Computed values

At the r²SCAN level, Sr3PtGa2 (Pnma, orthorhombic) shows a shortest Pt–Ga bond length of 2.56 Å, a shortest Sr–Pt bond length of 3.15 Å and a shortest Sr–Ga bond length of 3.21 Å.
At the r²SCAN+rVV10 level, C10H12CoNO7P (P-1, triclinic) shows a nitrogen electric field gradient (Vzz) of -7.09 ×10²¹ V/m², a (Vxx − Vyy)/Vzz at the N site of 0.16, a magnitude of CQ(N) of 3.50 MHz, a position of the highest-frequency peak in the nitrogen NQR spectrum of 2.77 MHz, a cobalt electric field gradient (Vzz) of 9.79 ×10²¹ V/m² and a (Vxx − Vyy)/Vzz at the Co site of 0.61.
At the r²SCAN+rVV10 level, Pu2SeCl2 (R-3m) shows an absolute local spin moment on Pu including SOC of 4.84 μ_B.
According to r²SCAN, Ni5Zn2B2 (Cmce) has a plasma frequency ωp of 3.13 eV, an RMS Fermi velocity of 3.25 ×10⁵ m/s, a bulk resistivity × electron mean free path of 17.9 ×10⁻¹⁶ Ω m², a minimum unscreened plasma frequency of 3.05 eV, a plasma frequency along the direction where it is highest of 3.20 eV and a best-axis ρλ of 16.4 ×10⁻¹⁶ Ω m².